Computed values

At the HSE06 level, Ca2ScBiO6 in R-3, rhombohedral shows an elastic constant C13 of 78.65 GPa, an elastic constant C33 of 167.2 GPa, an elastic constant C44 of 74.74 GPa, a Poisson's ratio (Hill average) of 0.267, a longitudinal speed of sound in a polycrystal of 6.532 km/s and a transverse speed of sound in a polycrystal of 3.682 km/s. At the rVV10 level, MgAcSiBr in R-3m, rhombohedral shows an elastic constant C13 of 19.32 GPa, an elastic constant C33 of 35.57 GPa, an elastic constant C44 of 17.58 GPa and a Poisson's ratio (Hill average) of 0.237. At the PBEsol level, SnGe2SiSe8 in P-4 shows an elastic constant C13 of 19.56 GPa, an elastic constant C33 of 34.40 GPa, an elastic constant C44 of 18.95 GPa, a Poisson's ratio (Hill average) of 0.246, a longitudinal speed of sound in a polycrystal of 2.633 km/s and a transverse speed of sound in a polycrystal of 1.528 km/s. According to PBEsol, Ti2Pt2InSb in I-42d, tetragonal has an elastic constant C13 of 117.3 GPa, an elastic constant C33 of 207.7 GPa, an elastic constant C44 of 64.99 GPa, a Poisson's ratio (Hill average) of 0.330, a longitudinal speed of sound in a polycrystal of 4.662 km/s and a transverse speed of sound in a polycrystal of 2.347 km/s. According to PBEsol, Ga2AsTe in R-3m, rhombohedral has an elastic constant C13 of 50.19 GPa, an elastic constant C33 of 108.8 GPa, an elastic constant C44 of 40.40 GPa, a Poisson's ratio (Hill average) of 0.278, a longitudinal speed of sound in a polycrystal of 4.213 km/s and a transverse speed of sound in a polycrystal of 2.336 km/s. According to PBEsol, Rb3SbTe3 in R3m has an elastic constant C13 of 8.84 GPa, an elastic constant C33 of 31.71 GPa, an elastic constant C44 of 6.42 GPa, a Poisson's ratio (Hill average) of 0.264, a longitudinal speed of sound in a polycrystal of 2.219 km/s and a transverse speed of sound in a polycrystal of 1.257 km/s. According to optPBE-vdW, RbAuF6 in R-3m, rhombohedral has an elastic constant C13 of 7.76 GPa, an elastic constant C33 of 45.70 GPa, an elastic constant C44 of 3.15 GPa, a Poisson's ratio (Hill average) of 0.335, a longitudinal speed of sound in a polycrystal of 2.568 km/s and a transverse speed of sound in a polycrystal of 1.278 km/s. At the r²SCAN level, AgGa3As2Se2 in P-4m2, tetragonal shows an elastic constant C13 of 49.89 GPa, an elastic constant C33 of 96.99 GPa, an elastic constant C44 of 28.90 GPa, a Poisson's ratio (Hill average) of 0.310, a longitudinal speed of sound in a polycrystal of 4.328 km/s and a transverse speed of sound in a polycrystal of 2.271 km/s. According to PBEsol, MgNi2Al in P4/mmm, tetragonal has an elastic constant C13 of 116.9 GPa, an elastic constant C33 of 165.1 GPa, an elastic constant C44 of 100.3 GPa, a Poisson's ratio (Hill average) of 0.314, a longitudinal speed of sound in a polycrystal of 6.127 km/s and a transverse speed of sound in a polycrystal of 3.191 km/s. At the PBEsol level, Pb2CdS2Se in P-3m1, trigonal shows an elastic constant C13 of 50.91 GPa, an elastic constant C33 of 91.35 GPa, an elastic constant C44 of 33.09 GPa, a Poisson's ratio (Hill average) of 0.329, a longitudinal speed of sound in a polycrystal of 3.595 km/s and a transverse speed of sound in a polycrystal of 1.816 km/s. At the WC level, ordered Mg0.5Cd0.25Zn0.25Te in P-4m2, tetragonal shows an elastic constant C13 of 34.39 GPa, an elastic constant C33 of 50.80 GPa, an elastic constant C44 of 15.67 GPa, a Poisson's ratio (Hill average) of 0.360, a longitudinal speed of sound in a polycrystal of 3.491 km/s and a transverse speed of sound in a polycrystal of 1.635 km/s. At the GAM level, ordered Ca2NCl0.5I0.5 in R-3m, rhombohedral shows an elastic constant C13 of 19.75 GPa, an elastic constant C33 of 93.79 GPa, an elastic constant C44 of 23.42 GPa, a Poisson's ratio (Hill average) of 0.242, a longitudinal speed of sound in a polycrystal of 5.280 km/s and a transverse speed of sound in a polycrystal of 3.079 km/s.